Simulation summary

HSE06 hybrid DFT gives BeCd$_4$Se$_3$Te$_2$ [Imm2, No. 44] a calculated lowest direct bandgap of 1.391 eV.

r2SCAN meta-GGA gives Ti4VC4 [I4/m] (remark: without LO-TO splitting) a highest optical phonon frequency at Γ of 731 cm-1.

AK13 predicts that Sc$_2$B$_2$O$_4$SeS [Cm, No. 8] (remark: doubtful) has a hole effective mass (harmonic mean over directions) of 1.300 m0.

r2SCAN meta-GGA gives ordered Sc$_{0.25}$Ga$_{0.5}$Al$_{0.25}$N [Cmmm, No. 65] (+3% isotropic strain within the (010) plane) an a-axis lattice constant of 6.210 Å, a lattice parameter b of 8.271 Å, a c-axis length of 3.112 Å, a density ρ of 5.556 g/cm^3, a mean nearest-neighbour (NN) spacing of 2.043 Å and a d$_{min}$(Ga–first shell) of 2.069 Å.

N12 gives In$_2$Al$_5$Sb$_4$As$_3$ [R3m, No. 160] (under 1 GPa) an average volume per atom of 27.0 Å3/atom.

HSE06 hybrid DFT predicts that ordered ZrCuSiAs$_{0.5}$P$_{0.5}$ [P4mm, No. 99] has an average DOS within approximately ±0.2 eV of the Fermi level of 0.107 states/eV per atom, a Voigt–Reuss–Hill shear modulus of 94.49 GPa, a VRH-averaged elastic modulus E of 231.1 GPa, an elastic modulus C$_{11}$ of 274.6 GPa, an elastic modulus C$_{12}$ of 85.27 GPa and an elastic modulus C$_{13}$ of 83.53 GPa.

DFT-LDA predicts that zirconium titanium oxide (ZrTi$_5$O$_6$) [P$\bar{6}$2m, No. 189] (remark: doubtful: it includes the strain energy of another functional's geometry) has a mixing energy relative to TiO and ZrO in the P$\bar{6}$2m structure of 24.20 meV atom⁻¹.

HISS predicts that NbPt$_2$ intermetallic [Immm, No. 71] (+4.5% [100]/[001] shear strain) has a calculated electronic band gap of 0.00 eV.

DFT (PBEsol) predicts that zirconium tungsten tin sulfide (ZrWSn$_2$S$_8$) [C2/m, No. 12] has an average volume per atom of 22.8 Å3/atom.

MS-B86bl predicts that Ga$_3$Sn intermetallic [Pm$\bar{3}$m, No. 221] has an average volume per atom of 20.7 Å3/atom.

BEEF-vdW gives Pb$_3$C$_2$Ge [Cm, No. 8] an average volume per atom of 24.1 Å3/atom.

r2SCAN meta-GGA gives Mn$_4$RhAu$_3$ intermetallic [I4/mmm, No. 139] (remark: not the ground state; doubtful: it relaxed to a cell whose proportions differ from the given one's by over 8%) an elastic modulus C$_{13}$ of 131.9 GPa, an elastic modulus C$_{33}$ of 146.8 GPa, an elastic modulus C$_{44}$ of 79.34 GPa, a maximum atom-resolved spin moment of 4.250 μB, a ν (Hill average) of 0.382 and a polycrystalline P-wave velocity of 3.854 km/s.